Calculated properties

- KIn$_{3}$As$_{2}$Se$_{2}$ (P$\bar{4}$m2, no. 115): SG4 formation energy -0.43 eV/atom